Computed values

Formula	Space group	Case	Theory	Remark	Result
Al2TeSe4	I4/m	-	AK13	-	mean electron mass 0.84 m_e
Ga₂PtRhTi₂	P6̄m2	-	OFR2	-	density of states within about 0.2 eV of the Fermi level 0.600 states/eV per atom
ZnRh₂Nb	Fm3̄m	-	rMS-RPBEl	-	density of states within about 0.2 eV of the Fermi level 0.758 states/eV per atom; mean Fermi velocity 2.713 10⁵ m/s
Fr2NaScBr2Cl4	I4/mmm	-	GGA-PBEsol	-	energy of formation -2.04 eV/atom
PbCaBa₂Se₄	P2/m	-	optPBE-vdW	without LO-TO splitting	top optical phonon 176 cm-1
Al₂PSb	P3m1	external pressure of 4 GPa	r²SCAN	-	change in volume -5.116 %
GaAl₂Sc₃N₆	P3m1	-	rev-vdW-DF2	-	volume 12.6 Å³/atom
Ca₂N₂F	C2/c	+1% (001) biaxial strain	r²SCAN	-	lowest optical phonon at the zone centre (negative if imaginary) 143.2 cm⁻¹